First-principles data

ordered ZnGe₀.₅Si₀.₅P₂ [I4̄] was studied in r2SCAN meta-GGA, where its net magnetic moment μ equals 0.00 μB per atom.
Within r2SCAN meta-GGA, CdPtSc₆ [F4₁32] is found to have a net magnetic moment μ of 0.00 μB per atom.
Within r2SCAN meta-GGA, Li16Zn8Al16Se37S2 [P1] is found to have a net magnetic moment μ of 0.00 μB per atom.
TaCa₆O₈ [Fm3̄m] was studied in r2SCAN meta-GGA (remark: the magnetic order is undecided), where its net magnetic moment μ equals 0.02 μB per atom.
Within r2SCAN meta-GGA, Cu₂LaSi [P6₃/mmc] is found to have a net magnetic moment μ of 0.14 μB per atom.
Within r2SCAN meta-GGA, Mo3ReSi8 [P3221] is found to have a net magnetic moment μ of 0.00 μB per atom.
Sc2Se3 [R-3m] was studied in r²SCAN+rVV10, where its net magnetic moment μ equals 0.00 μB per atom.
Within r²SCAN+D4, vanadium antimonate [P2₁/m] is found to have a net magnetic moment μ of 0.00 μB per atom.
Gd3CuO6 [P-1] was studied in r2SCAN meta-GGA, where its net magnetic moment μ equals 0.00 μB per atom.
Within HSE06 hybrid DFT, BaHfP2 [R-3m] is found to have a net magnetic moment μ of 0.00 μB per atom.
Within r2SCAN meta-GGA, Ba₂₄Bi₁₅O₆₄N [R3m] is found to have a net magnetic moment μ of 0.00 μB per atom.
Mn2Al5 [Cmcm] was studied in r2SCAN meta-GGA (remark: the magnetic order is undecided), where its net magnetic moment μ equals 0.05 μB per atom.
La2Rh3Si [R-3m] was studied in r2SCAN meta-GGA, where its net magnetic moment μ equals 0.00 μB per atom.
ThGeO [P4/nmm] was studied in r2SCAN meta-GGA, where its net magnetic moment μ equals 0.00 μB per atom.
Within r2SCAN meta-GGA, CoTi2Ta3O12 [Cmm2] is found to have a net magnetic moment μ of 0.00 μB per atom.
HgBaSe₂ [Pca2₁] was studied in r²SCANh, where its net magnetic moment μ equals 0.00 μB per atom.
Within r2SCAN meta-GGA, Na₂La₂CuB₃O₉ [Amm2] is found to have a net magnetic moment μ of 0.00 μB per atom.
Within r2SCAN meta-GGA, NbRbS₂ [P6₃/mmc] is found to have a net magnetic moment μ of 0.00 μB per atom.
Within r²SCAN+rVV10, In₄Ni₃K [R3̄m] is found to have a net magnetic moment μ of 0.00 μB per atom.
Within r2SCAN meta-GGA, VNb₂N₃ [P6̄2m] is found to have a net magnetic moment μ of 0.00 μB per atom.
Within HSE06 hybrid DFT, Mg4Ti3O10 [C2/c] is found to have a net magnetic moment μ of 0.00 μB per atom.
W₃B [Cmcm] was studied in r2SCAN meta-GGA, where its net magnetic moment μ equals 0.00 μB per atom.
HfScN₂ [P4/mmm] was studied in GGA-PBEsol, where its net magnetic moment μ equals 0.00 μB per atom.
Within r²SCAN+U, La10Zn6O21 [Pm] is found to have a net magnetic moment μ of 0.00 μB per atom.